Simulation summary

Within PBEsol+DMFT, Fe2Pt2PdMn3 (C2/m) is found to have a computed band gap of 0.0 eV.
monoclinic Fe12GaSn (P2/m, monoclinic) was studied in r²SCAN, where its net magnetic moment equals 2.2 μB/atom.
Within r2SCAN+SOC, the tetragonal Mg3Sc4Ru(110) surface (P4/mmm, tetragonal) (11.4 Å film) (remark: doubtful) is found to have a density of states within about 0.2 eV of the Fermi level of 0.995 states/eV per atom.
Within MACE-MPA-0 (machine-learned potential), the tetragonal Ti3AuAl2(110) surface (P4/mmm, tetragonal) (6.0 Å film) is found to have a surface energy of 1.6 J/m2.
Sn substituting for Ga in Ti2GaN (P63/mmc) (1 in 8) was studied in TM, where its density of states within about 0.4 eV of the Fermi level equals 0.442 states/eV per atom.
Within r2SCAN0, Se substituting for Cl in Fr2SiCl6 (Fm-3m) (1 in 24) (remark: doubtful) is found to have a computed widest gap near the Fermi level of 2.610 eV.
Within GGA-PBEsol, the (100) surface of GdNi4As2 (P42/mnm) (7.2 Å film) is found to have a density of states within about 0.2 eV of the Fermi level of 1.090 states/eV per atom, a spin polarisation near the Fermi level of -4.97 % and a largest spin moment on one atom of 6.984 μB.
the trigonal Sr2PtIn6(10-10) surface (P-3m1, trigonal) (5.7 Å film) was studied in HSEsol (remark: doubtful: it includes the strain energy of another functional's geometry), where its surface energy equals 0.6 J/m2.
Within PET-OMat-S (machine-learned potential), tetragonal Co2Pt2PdNi (P4mm, tetragonal) is found to have an elastic constant C44 of 109.7 GPa and a Poisson's ratio (Hill average) of 0.275.
Within PET-OMat-S (machine-learned potential), tetragonal CaYPt2 (P4/mmm, tetragonal) is found to have an elastic constant C44 of 30.16 GPa, a Poisson's ratio (Hill average) of 0.330, a longitudinal speed of sound in a polycrystal of 3.421 km/s, a transverse speed of sound in a polycrystal of 1.723 km/s and an elastic Debye temperature of 206.5 K.
Within GGA-PBEsol, a neutral Ta-on-Sn antisite in Ta3Sn (P4/mmm) (32-atom cell) is found to have a density of states within about 0.4 eV of the Fermi level of 0.699 states/eV per atom.
Within MACE-MPA-0 (machine-learned potential), tetragonal InGa4Sb5 (I-4, tetragonal) is found to have a lowest optical phonon at the zone centre (negative if imaginary) of 63.60 cm⁻¹.